crystal; symmetry; case; functional; remark; result
Heusler NbRu2Al; -; Sb atom occupying a Ru lattice site, doped with 6.25% antimony; DFT (PBEsol); -; N(E) within ~0.4 eV of EF 0.449 states/eV per atom
CaCo2Si2N; I4/mmm, No. 139; -; PET-OMat-S (machine-learned potential); -; "C44 63.02 GPa; polycrystalline Poisson's ratio ν (Hill average) 0.300; longitudinal wave speed cL in a polycrystal 7.107 km s⁻¹; vt (polycrystal) 3.796 km s⁻¹; ΘD (elastic) 526.2 K"
Pd2NiAu; R-3m; (10-10) surface, 4.0 Å film; r2SCAN meta-GGA; -; surface energy γ 1.56 J m-2
YNbAsO; P4/nmm; (100) surface, 3.9 Å film; TM; -; work function Φ 4.26 eV
Sb6S4Se2Te3; -; neutral Sb vacancy (site 5 of 6) in a sheet, 30-atom cell; GAM; doubtful; work function Φ 4.36 eV
TaAsTe; Immm; (001) surface, 6.4 Å film; r2SCAN meta-GGA; -; "mean NN distance 2.767 Å; vertical distance between the film's topmost and bottommost nuclei 5.461 Å; shortest interatomic distance d_min 2.609 Å"
Sn3Ge9Si2; P1; neutral Si-on-Sn antisite (site 1 of 3), 28-atom cell, from the pure elements; PET-OMat-S (machine-learned potential); -; E_f 0.04 eV
Mg4MnSTe4(100) slab; I-4, No. 82; 9.8 Å thick; HISS; -; VBM depth below vacuum 6.00 eV
PdNi3B2; Fmm2; (110) surface, 5.6 Å film; SCAN+rVV10; doubtful: the cells may differ in a second way, such as a distortion that only some of them made, so their differences needn't come from the stated change; N(E) within ~0.2 eV of EF 0.621 states/eV per atom
CdAl4SbP3Se; Pm, No. 6; -; r2SCAN+D3(BJ); doubtful: it includes the strain energy of another functional's geometry; formation energy -0.58 eV per atom
Zr3Ir2RhAl3(10-10) slab; P-62m, No. 189; 6.1 Å thick; HSE06 hybrid DFT; -; work function Φ 3.52 eV
Cu2ZrS3; -; sheet; HISS; -; "calculated widest band gap in the vicinity of the Fermi level 1.867 eV; calculated E_gap (HOMO-LUMO) 1.867 eV"